Simulation summary

Formula & Functional & Valence offset (film less substrate) [eV] & Conduction offset (film less substrate) [eV] \\
\hline
cubic MgAl2O4 (100) on cubic SiGe (110), coincidence cell 2 & r²SCAN+rVV10 with HSE06 band edges & -4.73 & 1.54 \\
monoclinic SrBi2O4 (100) on hexagonal SrAgP (10-14) & r²SCAN+rVV10 with HSE06 band edges & -3.38 & -0.788 \\
C2/m ZnV2O6(001) on I41/a BaAu2O4(110), fit 2 & r²SCAN+rVV10 with HSE06 band edges & -0.611 & -0.0321 \\
P6/mmm Li3N(10-10) on R-3c Al2O3(11-23) & r²SCAN+rVV10 with HSE06 band edges & 3.61 & -2.58 \\
trigonal CaMg2Bi2 (10-11) on cubic BaS (100) & r²SCAN+rVV10 with HSE06 band edges & 3.04 & 0.546 \\
Cmcm La3TaO7(100) on I41/amd TiO2(112) & r²SCAN+rVV10 with HSE06 band edges & 2.82 & 4.15 \\
cubic CaS (100) on orthorhombic SrSnO3 (010) & r²SCAN+rVV10 with HSE06 band edges & 1.76 & 1.58 \\
orthorhombic SrBi2Ta2O9 (110) on cubic SrF2 (110) & r²SCAN+rVV10 with HSE06 band edges & 2.70 & -2.64 \\